DFT results

At the rev-vdW-DF2//r²SCAN+rVV10 level, the etch reaction LaCl3(s) + SMe2(g) → LaCl3(SMe2)(g) of LaCl$_{3}$ (bulk) (P63/m) (remark: only r2SCAN+rVV10 has a lab check's verdict) shows an overall reaction energy, normalized per atom removed of 2.14 eV. According to DD-PBE0 on r²SCAN geometries, an extra Au atom in OSG (SiCOH) in which one quarter of the bridges are CH$_{2}$ (ε$_{F}$ = E$_{g}$/2, referenced to the VBM) (remark: not checked against measurements; the glass is a bond-switching model; no lower charge was tried) has a lowest-energy charge state of 0.00 e.